Simulation summary

| Compound | Case | Method | Remark | Bond dissociation energy at 0 K [eV] |
|---|---|---|---|---|
| dissociation of VO(NH$_{2}$)$_{2}$ into V(NH$_{2}$)$_{2}$ and O in the gas phase | - | PBE0-D3(BJ)//ωB97X-D3(BJ) | not checked against measurements | 6.36 |
| gas-phase dissociation Si(NEtMe)(OMe)2 → Si(NEtMe)(OMe) + OCH3 | - | B2GP-PLYP-D3(BJ)//ωB97X-D3(BJ) | not checked against measurements | 2.79 |
| gas-phase dissociation WOCl4(PMe3) → WOCl3(PMe3) + Cl | - | PBE0-D3(BJ)//ωB97X-D3(BJ) | not checked against measurements | 2.22 |
| gas-phase dissociation Rh(CO)(CNMe) → Rh(CNMe) + CO | CNMe: methyl isocyanide | CCSD(T)//ωB97X-D3(BJ) | not checked against measurements | 1.84 |
| the gas-phase dissociation Rh(EtCp)(cod) → Rh(EtCp) + cod | cod: 1,5-cyclooctadiene | ωB97M-V//ωB97X-D3(BJ) | not checked against measurements | 3.47 |
| gas-phase dissociation Si(NMe2)2(OiPr) → Si(NMe2)(OiPr) + NMe2 | - | r2SCAN-D4//ωB97X-D3(BJ) | not checked against measurements | 1.91 |
| gas-phase dissociation SnMe3(SiH3) → SnMe3 + SiH3 | - | CCSD(T)//ωB97X-D3(BJ) | not checked against measurements | 2.89 |
| the gas-phase dissociation WO(OMe)2 → WO(OMe) + OCH3 | - | r2SCAN-D4//ωB97X-D3(BJ) | not checked against measurements | 4.68 |